DFT results

With r2SCAN meta-GGA, we obtain for MoTa3 (Pmma, No. 51) an unscreened free-electron (Drude) plasma energy of 6.41 eV, a smallest principal Drude plasma energy ħω_p of 5.03 eV, a lowest plasmon energy of 22.93 eV, a −Re(ε)/Im(ε) at a wavelength of 633 nm of 0.14, a solar-weighted absorptance of an optically thick sample of 35 % and a visible light transmittance of a 10 nm film of 26 %.
Calculations on CsCl-type AgY with r2SCAN meta-GGA yield an unscreened free-electron (Drude) plasma energy of 5.09 eV, a lowest plasmon energy of 11.40 eV, a −Re(ε)/Im(ε) at a wavelength of 633 nm of 0.58, a solar-weighted absorptance of an optically thick sample of 38 %, a visible light transmittance of a 10 nm film of 54 % and an average imaginary part of the interband relative permittivity (800–2500 nm) of 28.
Calculations on B4CrNb (Immm, No. 71) with r2SCAN meta-GGA yield an unscreened free-electron (Drude) plasma energy of 3.19 eV, a lowest plasmon energy of 22.94 eV, a −Re(ε)/Im(ε) at a wavelength of 633 nm of 0.29, a solar-weighted absorptance of an optically thick sample of 39 %, a visible light transmittance of a 10 nm film of 24 % and an average imaginary part of the interband relative permittivity (800–2500 nm) of 54.
Calculations on ZrTaNb4 (C2/m) with r2SCAN meta-GGA yield an unscreened free-electron (Drude) plasma energy of 6.25 eV, a smallest principal Drude plasma energy ħω_p of 5.25 eV, a lowest plasmon energy of 10.04 eV, a −Re(ε)/Im(ε) at a wavelength of 633 nm of 0.34, a solar-weighted absorptance of an optically thick sample of 31 % and a visible light transmittance of a 10 nm film of 27 %.
With r2SCAN meta-GGA, we obtain for Al2Mg5 (Ibam, No. 72) an unscreened free-electron (Drude) plasma energy of 5.48 eV, a smallest principal Drude plasma energy ħω_p of 5.22 eV, a lowest plasmon energy of 12.17 eV, a −Re(ε)/Im(ε) at a wavelength of 633 nm of 1.0, a solar-weighted absorptance of an optically thick sample of 22 % and a visible light transmittance of a 10 nm film of 12 %.
With r2SCAN meta-GGA, we obtain for Co3Ti2Zn (P4/mmm, No. 123) an unscreened free-electron (Drude) plasma energy of 3.11 eV, a smallest principal Drude plasma energy ħω_p of 1.11 eV, a lowest plasmon energy of 15.01 eV, a solar-weighted absorptance of an optically thick sample of 46 %, a visible light transmittance of a 10 nm film of 16 % and an energy width ΔE of the hyperbolic window of 0.00 eV.
With r2SCAN meta-GGA, we obtain for Ga5RuSc (P4/mmm, No. 123) an unscreened free-electron (Drude) plasma energy of 4.94 eV, a smallest principal Drude plasma energy ħω_p of 4.72 eV, a lowest plasmon energy of 15.02 eV, a solar-weighted absorptance of an optically thick sample of 42 %, a visible light transmittance of a 10 nm film of 25 % and an energy width ΔE of the hyperbolic window of 0.00 eV.
With r2SCAN meta-GGA, we obtain for BaGa4Pt2Rh (R-3m, No. 166) an unscreened free-electron (Drude) plasma energy of 4.52 eV, a smallest principal Drude plasma energy ħω_p of 2.30 eV, a lowest plasmon energy of 12.85 eV, a −Re(ε)/Im(ε) at a wavelength of 633 nm of 0.18, a solar-weighted absorptance of an optically thick sample of 45 % and a visible light transmittance of a 10 nm film of 34 %.
With r2SCAN+rVV10, we obtain for Y4GeBi2Se (P2/m) an unscreened free-electron (Drude) plasma energy of 2.03 eV, a smallest principal Drude plasma energy ħω_p of 1.86 eV, a lowest plasmon energy of 15.47 eV, a solar-weighted absorptance of an optically thick sample of 60 %, a visible light transmittance of a 10 nm film of 40 % and an energy width ΔE of the hyperbolic window of 0.00 eV.
With r2SCAN meta-GGA, we obtain for D019 GaTi3 an unscreened free-electron (Drude) plasma energy of 2.47 eV, a smallest principal Drude plasma energy ħω_p of 1.95 eV, a lowest plasmon energy of 16.19 eV, a solar-weighted absorptance of an optically thick sample of 41 %, a visible light transmittance of a 10 nm film of 21 % and an energy width ΔE of the hyperbolic window of 0.00 eV.
With r2SCAN meta-GGA, we obtain for LiPbPd (P6_3/mmc, No. 194) an unscreened free-electron (Drude) plasma energy of 6.55 eV, a smallest principal Drude plasma energy ħω_p of 6.38 eV, a lowest plasmon energy of 8.78 eV, a −Re(ε)/Im(ε) at a wavelength of 633 nm of 1.5, a solar-weighted absorptance of an optically thick sample of 29 % and a visible light transmittance of a 10 nm film of 40 %.
With r2SCAN meta-GGA, we obtain for Co3Ga16Tb4 (P4/mmm, No. 123) an unscreened free-electron (Drude) plasma energy of 2.75 eV, a smallest principal Drude plasma energy ħω_p of 1.56 eV, a lowest plasmon energy of 14.82 eV, a solar-weighted absorptance of an optically thick sample of 41 %, a visible light transmittance of a 10 nm film of 15 % and an energy width ΔE of the hyperbolic window of 0.00 eV.
Calculations on ordered Mg0.5Zn2.5Pd2 (P4/mmm, No. 123) with r2SCAN meta-GGA yield an unscreened free-electron (Drude) plasma energy of 5.99 eV, a smallest principal Drude plasma energy ħω_p of 5.07 eV, a lowest plasmon energy of 11.90 eV, a −Re(ε)/Im(ε) at a wavelength of 633 nm of 1.2, a solar-weighted absorptance of an optically thick sample of 27 % and a visible light transmittance of a 10 nm film of 36 %.
With r2SCAN meta-GGA, we obtain for S3TaTi (P2_1/m, No. 11) an unscreened free-electron (Drude) plasma energy of 2.52 eV, a smallest principal Drude plasma energy ħω_p of 2.18 eV, a lowest plasmon energy of 21.65 eV, a solar-weighted absorptance of an optically thick sample of 55 %, a visible light transmittance of a 10 nm film of 48 % and an energy width ΔE of the hyperbolic window of 0.00 eV.
With r2SCAN meta-GGA, we obtain for ordered BaMg0.5Zn1.5 (Cmcm, No. 63) an unscreened free-electron (Drude) plasma energy of 2.84 eV, a smallest principal Drude plasma energy ħω_p of 1.40 eV, a lowest plasmon energy of 9.39 eV, a −Re(ε)/Im(ε) at a wavelength of 633 nm of 0.15, a solar-weighted absorptance of an optically thick sample of 42 % and a visible light transmittance of a 10 nm film of 27 %.
With r2SCAN meta-GGA, we obtain for Cu2GdSi2 (I4/mmm, No. 139) an unscreened free-electron (Drude) plasma energy of 4.82 eV, a smallest principal Drude plasma energy ħω_p of 4.72 eV, a lowest plasmon energy of 16.42 eV, a solar-weighted absorptance of an optically thick sample of 47 %, a visible light transmittance of a 10 nm film of 27 % and an energy width ΔE of the hyperbolic window of 0.00 eV.